At the r²SCAN+rVV10 level, the reaction Sb(CH3)3(g) → Sb(CH3)2* + CH3* (dissociative adsorption; Sb(CH3)2 goes to the P atom and CH3 to the Ga atom) at two bonded surface atoms (bare Ga and bare P) on clean GaP(110) surface (1.25 nm² surface cell) shows a TS bond length of the new Sb-P bond of 2.98 Å, a TS bond length of the new C-Ga bond of 2.09 Å and a saddle-point distance R(Sb···C) of the bond broken in the reaction of 2.77 Å.